Compound; Symmetry; Method; Shear modulus G [GPa]; Elastic modulus (E) [GPa]
BiSe (bismuth monoselenide); R3m; r2SCAN+D4; 12; 31
InSe (indium(II) selenide); P3m1; r2SCAN+rVV10; 11; 28
LiBiNi30O32; P4/mmm; r2SCAN+U; 101; 260
Ni2Cu5Sn4Sb4; Cm; r²SCAN; 39; 102
Ba2Ru2Cu4As5; I4/mmm; r²SCAN; 32; 84
intermetallic Zr3CuBe5; P-62m; r²SCAN; 84; 206
intermetallic Sc4NiAu3Pb4; P-43m; r²SCAN; 39; 103
AgCuPtPdNa2; P-1; PBEsol; 42; 109
intermetallic LiPd2Al4; R-3m; r²SCAN; 53; 137
intermetallic ZrCoNiAl; F-43m; r²SCAN; 89; 225
YNdB2N4; R32; r²SCAN; 75; 196
rubidium sodium copper telluride (RbNaCu2Te2); P-3m1; r²SCAN; 21; 51